GePt2 (space group I4/mmm) by DFT (r2SCAN) → mean atoms-in-molecules (AIM) basin volume for Pt 19.4 Å^3, mean atoms-in-molecules (AIM) basin volume for Ge 11.1 Å^3